DFT results

* (11-20) ScTlGeBr6 surface [P312, #149], 10.5 Å film: HISS+SOC calculated lowest direct bandgap 3.969 eV
* (11-20) YScCS surface [P6_3mc, #186], 8.9 Å film: DFT-HSE06 calculated lowest direct bandgap 1.010 eV
* (11-20) Li2ZrF6 surface [P-31m, #162], 10.0 Å film: r2SCAN+D3(BJ)-ATM calculated lowest direct bandgap 6.564 eV
* IrAsTe, slab cut parallel to the (010) plane, about 12 Å thick, with Se for the outermost Te: DFT-PBEsol calculated lowest direct bandgap 0.834 eV
* (11-20) InSbO3 surface [R3m, #160], 8.9 Å film: DFT (LDA) calculated lowest direct bandgap 2.721 eV
* (1 1 0) InAsO4 surface [I4_1/amd, #141], 9.7 Å film: DFT-r2SCAN calculated lowest direct bandgap 2.483 eV
* (1 0 0) KP surface [P2_12_12_1, #19], 9.0 Å film: PBEsol+D3(BJ) calculated lowest direct bandgap 0.242 eV
* In2BP3 [I-4m2, #119]: DFT-HSE06 calculated lowest direct bandgap 1.088 eV, hole effective mass m_h* harmonically averaged over directions 0.219 m_e
* CaLaCuTe3 [P2_1/m, #11]: HSEsol calculated lowest direct bandgap 1.103 eV
* NbSe2I2 [C2/m, #12], atomically thin sheet, 1 layer: HSE06+D3 calculated lowest direct bandgap 2.113 eV
* (0 1 0) ordered Ga0.5Al0.5N surface [Cm, #8], 6.3 Å film: DFT-r2SCAN calculated lowest direct bandgap 2.744 eV
* YbOBr [P4/nmm, #129]: r2SCAN+D3(BJ) (remark: 4f levels left out) calculated lowest direct bandgap 4.902 eV